Calculations on Sc3AsTe3 in P2_1/m with HISS yield a N(E) within ~0.4 eV of E_F of 0.071 states/eV per atom.

Calculations on a neutral Be vacancy (14-fold site) in Be12Mo in I4/mmm (52-atom cell) with GGA-PBEsol yield a N(E) within ~0.4 eV of E_F of 0.188 states/eV per atom.

Calculations on Pt4Ni8Al11Ga in I4/mmm with r2SCAN+rVV10 yield a N(E) within ~0.4 eV of E_F of 0.388 states/eV per atom.

Calculations on BaIrRhCu in R3m with r²SCAN yield a N(E) within ~0.4 eV of E_F of 0.594 states/eV per atom, a spin polarization near the Fermi level of -39.75 % and a largest atomic spin magnetic moment of 0.590 μ_B.